compound; method; shortest bond from adsorbate C to surface Rh [Å]; C-H bond length within the adsorbate [Å]; longest C-C bond length within the adsorbate [Å]
CH2CHCCH adsorbed on the Rh(211) surface; rev-vdW-DF2; 2.03; 1.10; 1.46